{"compound": "Zr3PdPt2InAl2", "space_group": "Amm2", "method": "r2SCAN", "L* (CIELAB colour)": 81, "redness (a*)": -2, "CIE b*": 6, "C* (CIELAB color)": 6}